{"compound": "GeSi6C6Sn", "space_group": "No. 8", "method": "revPBE", "density of states within about 0.4 eV of the Fermi level [states/eV per atom]": 0.129}
{"compound": "fluorite-type Al2Cu", "system": "neutral Al antisite on the Cu site, 24-atom cell", "method": "PBEsol+D3(BJ)", "density of states within about 0.4 eV of the Fermi level [states/eV per atom]": 0.280}
{"compound": "FeCoSi4", "space_group": "No. 166", "system": "neutral Fe antisite on the Co site, 24-atom cell", "method": "DFT (PBE)", "density of states within about 0.4 eV of the Fermi level [states/eV per atom]": 0.634}
{"compound": "L12 Pd3Fe", "system": "Zn at the Fe position, 1 in 8", "method": "DFT (PBE)", "density of states within about 0.4 eV of the Fermi level [states/eV per atom]": 0.983, "spin polarisation near the Fermi level [%]": -39.45, "net spin moment of the cell [μB]": 29.27, "largest spin moment on one atom [μB]": 3.257}
{"compound": "NiAl2", "space_group": "No. 164", "method": "r²SCAN+rVV10", "density of states within about 0.4 eV of the Fermi level [states/eV per atom]": 0.409}
{"compound": "GaAl", "space_group": "No. 39", "system": "Cd at the Ga position, 1 in 16", "method": "DFT (PBE)", "density of states within about 0.4 eV of the Fermi level [states/eV per atom]": 0.240}
{"compound": "CsCl-type AlRh", "system": "Mo at the Al position, 6.25% Mo", "method": "DFT (PBE)", "remark": "doubtful", "density of states within about 0.4 eV of the Fermi level [states/eV per atom]": 0.526}
{"compound": "Ta2NbWAl12", "space_group": "Pmmm", "system": "neutral Al vacancy (site 6 of 6), 32-atom cell", "method": "DFT (PBEsol)", "density of states within about 0.4 eV of the Fermi level [states/eV per atom]": 0.254}
{"compound": "Na3Hg", "space_group": "No. 139", "method": "SCAN", "density of states within about 0.4 eV of the Fermi level [states/eV per atom]": 0.435}
{"compound": "VMoCo3Ni", "space_group": "No. 5", "method": "revPBE", "density of states within about 0.4 eV of the Fermi level [states/eV per atom]": 1.270, "spin polarisation near the Fermi level [%]": -35.71, "largest spin moment on one atom [μB]": 0.962}
{"compound": "Ge3C", "space_group": "No. 115", "method": "DFT (LDA)", "density of states within about 0.4 eV of the Fermi level [states/eV per atom]": 0.082}
{"compound": "AuZnGa", "space_group": "No. 157", "system": "In at the Au position (next to 6 Ga and 3 Zn), 1 in 9", "method": "DFT (r2SCAN)", "density of states within about 0.4 eV of the Fermi level [states/eV per atom]": 0.296}
{"compound": "K2PdH4", "space_group": "No. 139", "method": "DFT (PBEsol)", "density of states within about 0.4 eV of the Fermi level [states/eV per atom]": 0.193}
{"compound": "Pt3NiGeSi3", "space_group": "No. 6", "system": "Ga at the Si position (next to 2 Ge, 1 Ni and 5 Pt), 1 in 12", "method": "DFT (PBEsol)", "density of states within about 0.4 eV of the Fermi level [states/eV per atom]": 0.264}
{"compound": "moncheite (PtTe2)", "system": "neutral Pt antisite on the Te site, 27-atom cell", "method": "DFT (PBE)", "density of states within about 0.4 eV of the Fermi level [states/eV per atom]": 0.364}
{"compound": "Au", "system": "substitutional Al impurity, 1 in 27", "method": "DFT (PBE)", "remark": "doubtful", "density of states within about 0.4 eV of the Fermi level [states/eV per atom]": 0.252}